PBEsol run on Hg3SeTe2 (space group P3m1) finished: density = 7.928 g/cm³, mean distance to the nearest neighbour = 2.740 Å, lattice constant a = 4.523 Å, lattice constant c = 11.06 Å, mean distance from the Hg site to its 4 nearest neighbours = 2.770 Å